Simulation summary

Formula & Case & Method & Remark & Nearest-neighbour Cr–F distance, charge state +3 [angstrom] & Nearest-neighbour Cr–F distance, charge state +2 [angstrom] & Nearest-neighbour Cr–F distance, charge state +1 [angstrom] & Nearest-neighbour Cr–F distance, charge state 0 [angstrom] & Nearest-neighbour Cr–F distance, charge state -1 [angstrom] \\
\hline
sellaite (magnesium difluoride) & Cr_i defect & DFT-HSE06 & this charge state isn't settled & 1.87 & 1.90 & 1.96 & 1.90 & 2.11 \\